the reaction (CH3)2NNH2* → CH3N(CH2)NH2* + H* on Rh(111) precovered with 3.0 CH2CHCH2 per nm², 1.01 nm² cell
functional: harmonic transition-state theory on r2SCAN+rVV10//rev-vdW-DF2
remark: the same calculation in rev-vdW-DF2 missed its lab check on clean surfaces' barriers; the barrier may be too high, as the path starts above the reactants' lowest state; the layer rearranges into a higher form than its reference, and a lower one may exist; the slab's lower magnetic state isn't used; may be too fast, as any rise to the separated fragments isn't counted
log10 of the forward rate coefficient in s⁻¹ at 200 °C: 4.0
log10 of the forward rate coefficient in s⁻¹ at 300 °C: 5.6
log10 of the forward rate coefficient in s⁻¹ at 400 °C: 6.8